Computed values

rock-salt MgO, Ti replacing Mg adjacent to a Mg monovacancy, charge +2, spin 1, about C2v symmetry, nucleus: Mg with 6 O at 2.00 to 2.24 Å, 2.24 Å from the atom with the most spin, mean of 2 alike by PBEsol on HSE06 geometries (remark: HSE06, which gave the structure, may spread the hole too far) => CQ(²⁵Mg) 2.36 MHz, spin-up minus spin-down electron count in the atom's Voronoi cell 0.005 electrons